DFT results

crystal	space group	functional	cell volume per atom [Å^3/atom]
SnGe4Si	P3m1	r2SCAN	24.2
RhCo	Fd-3m	PBEsol	12.3